Q: What does PBEsol give for chalcopyrite CuBS2?
A: The isotropic shear modulus μ (Hill approximation) is 67.34 GPa, the polycrystalline Young's modulus (Hill) is 171.8 GPa, the elastic stiffness constant C11 is 191.1 GPa, the elastic stiffness constant C12 is 98.71 GPa and the elastic stiffness constant C13 is 97.31 GPa.

Q: What does PET-OMAD-S (machine-learned potential) give for B2 cobalt aluminide?
A: The isotropic shear modulus μ (Hill approximation) is 114.3 GPa, the polycrystalline Young's modulus (Hill) is 283.0 GPa, the elastic stiffness constant C11 is 287.0 GPa, the elastic stiffness constant C12 is 126.5 GPa, the elastic stiffness constant C44 is 144.9 GPa and the maximum zone-centre phonon frequency ω_max of the modelled cell is 363.3 cm⁻¹.
In experiments on it, the Young's modulus is 300 GPa (B2, 250 K).

Task: estimate the PET-MAD-S 1.6 (machine-learned potential) result for orthorhombic SrCaPt2Cd (space group Imm2).
Answer: isotropic shear modulus μ (Hill approximation) 28.19 GPa, polycrystalline Young's modulus (Hill) 74.54 GPa, νH 0.322, longitudinal wave velocity of the polycrystalline aggregate 3.484 km s⁻¹, polycrystalline transverse sound velocity 1.784 km s⁻¹ and Debye temperature from elastic constants 207.3 K

Q: What does CHGNet 0.3.0 (machine-learned potential) give for rhombohedral TiNbMo2O6 (space group R3) (remark: doubtful: it relaxed to a cell whose proportions differ from the given one's by over 8%)?
A: The isotropic shear modulus μ (Hill approximation) is 33.03 GPa, the polycrystalline Young's modulus (Hill) is 92.15 GPa, the elastic stiffness constant C11 is 179.4 GPa, the elastic stiffness constant C12 is 127.3 GPa, the elastic stiffness constant C13 is 128.8 GPa and the elastic stiffness constant C33 is 185.8 GPa.

Task: estimate the PBEsol result for GaNbO4 (space group F-43m).
Answer: isotropic shear modulus μ (Hill approximation) 17.07 GPa, polycrystalline Young's modulus (Hill) 48.22 GPa, elastic stiffness constant C11 105.6 GPa, elastic stiffness constant C12 84.32 GPa and elastic stiffness constant C44 23.45 GPa

Q: What does PBEsol give for tetragonal BeSiBi2 (space group I-42d)?
A: The isotropic shear modulus μ (Hill approximation) is 31.96 GPa, the polycrystalline Young's modulus (Hill) is 79.45 GPa, the elastic stiffness constant C11 is 80.73 GPa, the elastic stiffness constant C12 is 38.00 GPa, the elastic stiffness constant C13 is 35.83 GPa and the elastic stiffness constant C33 is 82.84 GPa.

Task: estimate the PBEsol result for Cd3MgS2Te2 (space group R3m).
Answer: isotropic shear modulus μ (Hill approximation) 14.52 GPa, polycrystalline Young's modulus (Hill) 39.51 GPa, elastic stiffness constant C11 70.27 GPa, elastic stiffness constant C12 36.57 GPa, elastic stiffness constant C13 33.23 GPa and elastic stiffness constant C33 78.06 GPa

Q: What does PBEsol give for chalcopyrite magnesium silicon phosphide?
A: The isotropic shear modulus μ (Hill approximation) is 32.04 GPa, the polycrystalline Young's modulus (Hill) is 84.24 GPa, the elastic stiffness constant C11 is 123.8 GPa, the elastic stiffness constant C12 is 54.75 GPa and the elastic stiffness constant C13 is 65.46 GPa.

Q: What does PET-OMAD-S (machine-learned potential) give for orthorhombic SrMgZn2Ga (space group Imm2)?
A: The isotropic shear modulus μ (Hill approximation) is 19.97 GPa, the polycrystalline Young's modulus (Hill) is 52.29 GPa, the νH is 0.309, the longitudinal wave velocity of the polycrystalline aggregate is 3.848 km s⁻¹, the polycrystalline transverse sound velocity is 2.023 km s⁻¹ and the Debye temperature from elastic constants is 243.1 K.

Task: estimate the PBEsol result for hexagonal Ti4CuAlN2 (space group P-6m2) (remark: doubtful: two programs disagree under PBEsol).
Answer: isotropic shear modulus μ (Hill approximation) 63.45 GPa, polycrystalline Young's modulus (Hill) 169.0 GPa, νH 0.332, longitudinal wave velocity of the polycrystalline aggregate 6.995 km s⁻¹, polycrystalline transverse sound velocity 3.511 km s⁻¹ and Debye temperature from elastic constants 505.1 K

Task: estimate the PET-OMat-S (machine-learned potential) result for Zr3FeZn2 (space group P4/mmm).
Answer: isotropic shear modulus μ (Hill approximation) 25.94 GPa, polycrystalline Young's modulus (Hill) 72.21 GPa, elastic stiffness constant C11 151.0 GPa, elastic stiffness constant C12 88.39 GPa, elastic stiffness constant C13 99.61 GPa and elastic stiffness constant C33 128.1 GPa

Task: estimate the PET-OMat-S (machine-learned potential) result for TaMo3CN (space group Cm).
Answer: isotropic shear modulus μ (Hill approximation) 80.08 GPa, polycrystalline Young's modulus (Hill) 217.3 GPa, νH 0.357, longitudinal wave velocity of the polycrystalline aggregate 5.761 km s⁻¹, polycrystalline transverse sound velocity 2.719 km s⁻¹ and Debye temperature from elastic constants 391.0 K

Task: estimate the PET-OMAD-S (machine-learned potential) result for orthorhombic Li2GeSe3 (space group Imm2).
Answer: isotropic shear modulus μ (Hill approximation) 9.91 GPa, polycrystalline Young's modulus (Hill) 26.89 GPa, νH 0.357, longitudinal wave velocity of the polycrystalline aggregate 3.395 km s⁻¹, polycrystalline transverse sound velocity 1.599 km s⁻¹ and Debye temperature from elastic constants 188.1 K

Q: What does MACE-MPA-0 (machine-learned potential) give for tetragonal Y2PtN2 (space group I4/mmm)?
A: The isotropic shear modulus μ (Hill approximation) is 76.86 GPa, the polycrystalline Young's modulus (Hill) is 188.5 GPa, the elastic stiffness constant C11 is 244.9 GPa, the elastic stiffness constant C12 is 82.74 GPa, the elastic stiffness constant C13 is 45.08 GPa and the elastic stiffness constant C33 is 206.5 GPa.

Task: estimate the MACE-MPA-0 (machine-learned potential) result for AgCuIn2Se2S2 (space group P1).
Answer: isotropic shear modulus μ (Hill approximation) 15.41 GPa, polycrystalline Young's modulus (Hill) 41.96 GPa, maximum zone-centre phonon frequency ω_max of the modelled cell 284.1 cm⁻¹, energy relative to the composition-weighted average of AgCuIn2Se4 and AgCuIn2S4 in their I-4 forms 2.736 meV atom⁻¹, νH 0.361 and longitudinal wave velocity of the polycrystalline aggregate 3.725 km s⁻¹

Task: estimate the MACE-MPA-0 (machine-learned potential) result for Hf3Mg2 (space group R-3m).
Answer: isotropic shear modulus μ (Hill approximation) 32.05 GPa, polycrystalline Young's modulus (Hill) 84.77 GPa, elastic stiffness constant C11 136.3 GPa, elastic stiffness constant C12 53.74 GPa, elastic stiffness constant C13 37.40 GPa and elastic stiffness constant C33 189.6 GPa

Q: What does PET-MAD-S 1.6 (machine-learned potential) give for tetragonal Sc3ZnAlIn (space group I4/mmm)?
A: The isotropic shear modulus μ (Hill approximation) is 35.86 GPa, the polycrystalline Young's modulus (Hill) is 92.40 GPa, the maximum zone-centre phonon frequency ω_max of the modelled cell is 274.9 cm⁻¹, the energy relative to the composition-weighted average of Sc3ZnAl2 and Sc3ZnIn2 in their P4/mmm forms is 8.768 meV atom⁻¹, the νH is 0.288 and the longitudinal wave velocity of the polycrystalline aggregate is 5.063 km s⁻¹.

Task: estimate the MACE-MPA-0 (machine-learned potential) result for LaPtIn3 (space group I4mm).
Answer: isotropic shear modulus μ (Hill approximation) 21.00 GPa, polycrystalline Young's modulus (Hill) 57.20 GPa, elastic stiffness constant C11 89.36 GPa, elastic stiffness constant C12 55.41 GPa, elastic stiffness constant C13 61.35 GPa and elastic stiffness constant C33 88.15 GPa

Task: estimate the PET-MAD-S 1.6 (machine-learned potential) result for orthorhombic FrRb3I4 (space group Cmmm).
Answer: isotropic shear modulus μ (Hill approximation) 5.31 GPa, polycrystalline Young's modulus (Hill) 13.38 GPa, νH 0.260, longitudinal wave velocity of the polycrystalline aggregate 2.082 km s⁻¹, polycrystalline transverse sound velocity 1.185 km s⁻¹ and Debye temperature from elastic constants 103.6 K

Task: estimate the PET-OMat-S (machine-learned potential) result for tetragonal YTiMoIr2 (space group I-4m2).
Answer: isotropic shear modulus μ (Hill approximation) 45.72 GPa, polycrystalline Young's modulus (Hill) 125.1 GPa, elastic stiffness constant C11 220.9 GPa, elastic stiffness constant C12 115.2 GPa, elastic stiffness constant C13 132.0 GPa and elastic stiffness constant C33 224.3 GPa

Q: What does PBEsol give for LaAlO3 (space group Imma)?
A: The isotropic shear modulus μ (Hill approximation) is 97.95 GPa, the polycrystalline Young's modulus (Hill) is 251.9 GPa, the νH is 0.286, the longitudinal wave velocity of the polycrystalline aggregate is 7.046 km s⁻¹ and the polycrystalline transverse sound velocity is 3.857 km s⁻¹.

Task: estimate the PBEsol result for orthorhombic Ag2SiTe3 (space group Imm2).
Answer: isotropic shear modulus μ (Hill approximation) 15.07 GPa, polycrystalline Young's modulus (Hill) 41.09 GPa, νH 0.363, longitudinal wave velocity of the polycrystalline aggregate 3.455 km s⁻¹, polycrystalline transverse sound velocity 1.600 km s⁻¹ and Debye temperature from elastic constants 173.7 K

Q: What does PET-MAD-S 1.6 (machine-learned potential) give for monoclinic RbKN2F (space group C2/m)?
A: The isotropic shear modulus μ (Hill approximation) is 11.48 GPa, the polycrystalline Young's modulus (Hill) is 29.70 GPa, the maximum zone-centre phonon frequency ω_max of the modelled cell is 1944 cm⁻¹, the energy relative to the composition-weighted average of K2N2F and Rb2N2F in their C2/m forms is 4.572 meV atom⁻¹, the νH is 0.293 and the longitudinal wave velocity of the polycrystalline aggregate is 3.700 km s⁻¹.

Q: What does MACE-MPA-0 (machine-learned potential) give for cubic Na6OTe2 (space group Fm-3m)?
A: The isotropic shear modulus μ (Hill approximation) is 14.14 GPa, the polycrystalline Young's modulus (Hill) is 35.46 GPa, the elastic stiffness constant C11 is 46.40 GPa, the elastic stiffness constant C12 is 12.74 GPa, the elastic stiffness constant C44 is 12.59 GPa and the νH is 0.253.